According to r²SCAN, a (010)-oriented surface of MnPd4Zn in P2_1/m, #11 (thickness t = 6.2 Å) (remark: not the ground state) has a density of states N(E) averaged over approximately E_F ± 0.2 eV of 0.344 states/eV per atom and a largest local magnetic moment (spin contribution) of 4.280 μB.

At the rSCAN level, Bi_Sn in C2SiSn in P6_3mc, #186 (Bi doping level: 25%) shows a total spin magnetic moment of the cell of 1 μB and a largest local magnetic moment (spin contribution) of 0.263 μB.

At the PBEsol level, Al2N5Sc3 in Immm, #71 shows a direction-averaged hole mass m_h (harmonic mean) of 0.411 m0, a G_Hill of 161.4 GPa, a Young's modulus (Voigt–Reuss–Hill average) of 391.5 GPa, a highest Γ-point phonon frequency of the simulation cell of 704.3 1/cm, a Voigt-Reuss-Hill Poisson ratio ν_VRH of 0.213 and a speed of sound (longitudinal, polycrystalline) of 10.19 km/s.

At the PBEsol level, neutral O_i in Hg2La in P6/mmm, #191 (-1% biaxial strain in the (0001) plane, 36-atom supercell) shows a density of states N(E) averaged over approximately E_F ± 0.4 eV of 0.665 states/eV per atom.

According to PBE, the (010) surface of HfMoP2 in Imm2 (8.6 Å film) has a surface energy of 2.25 J/m^2.

According to PBEsol, a (100)-oriented surface of AsKNa2O4 in I-42m, #121 (thickness t = 11.5 Å) has an ionisation energy of 6.25 eV.

Experiment gives Ta2N (P63/mmc) a Young's modulus of 350 GPa (as-sputtered, less dense than annealed film, on sapphire, nanoindentation). According to PBE, Ta2N in P-31m has a density of states N(E) averaged over approximately E_F ± 0.4 eV of 0.370 states/eV per atom, a G_Hill of 150.2 GPa, a Young's modulus (Voigt–Reuss–Hill average) of 383.0 GPa, an elastic stiffness coefficient c11 of 471.7 GPa, an elastic stiffness coefficient c12 of 173.1 GPa and an elastic stiffness coefficient c13 of 197.5 GPa.

According to WC, a (111)-oriented surface of simple cubic Ge in Pm-3m, #221 (thickness t = 6.2 Å) has a density of states N(E) averaged over approximately E_F ± 0.2 eV of 0.774 states/eV per atom.